{"formula": "orthorhombic Mo2N", "sg": "Pmmn, orthorhombic", "xc": "PBEsol+DMFT", "largest lasting moment of a d shell in the paramagnet [μB]": 0.075, "largest instantaneous moment of a d shell [μB]": 1.738}
{"formula": "hexagonal B2Ti", "case": "O-on-B substitution (OB), site fraction 1/16", "xc": "PBEsol+DMFT", "largest lasting moment of a d shell in the paramagnet [μB]": 0.077, "largest instantaneous moment of a d shell [μB]": 1.560}
{"formula": "rhombohedral Te8VZr3", "sg": "R-3m, rhombohedral", "xc": "PBEsol+DMFT", "largest lasting moment of a d shell in the paramagnet [μB]": 1.951, "largest instantaneous moment of a d shell [μB]": 2.502, "mass enhancement of the quasiparticles": 2.523}
{"formula": "orthorhombic AuNb", "sg": "Cmme, orthorhombic", "xc": "PBEsol+DMFT", "largest lasting moment of a d shell in the paramagnet [μB]": 0.099, "largest instantaneous moment of a d shell [μB]": 1.743, "mass enhancement of the quasiparticles": 1.086}
{"formula": "tetragonal Co2Fe2Ni", "sg": "I4mm, tetragonal", "case": "(110) facet, 5.2 Å thick film", "xc": "PBEsol+DMFT", "largest lasting moment of a d shell in the paramagnet [μB]": 2.711, "largest instantaneous moment of a d shell [μB]": 2.862}
{"formula": "tetragonal Br4Cl2MnTl2", "sg": "I4/mmm, tetragonal", "case": "neutral missing Br atom (VBr), 36-atom simulation cell", "xc": "PBEsol+DMFT", "largest lasting moment of a d shell in the paramagnet [μB]": 4.108, "largest instantaneous moment of a d shell [μB]": 4.205}
{"formula": "orthorhombic CCo2MgRh", "sg": "Pmmm, orthorhombic", "case": "Li-on-Mg substitution (LiMg), site fraction 1/6", "xc": "PBEsol+DMFT", "largest lasting moment of a d shell in the paramagnet [μB]": 0.595, "largest instantaneous moment of a d shell [μB]": 1.499}
{"formula": "monoclinic Co2Ge4Hf3", "sg": "C2/m, monoclinic", "xc": "PBEsol+DMFT", "largest lasting moment of a d shell in the paramagnet [μB]": 0.248, "largest instantaneous moment of a d shell [μB]": 1.390, "mass enhancement of the quasiparticles": 1.310}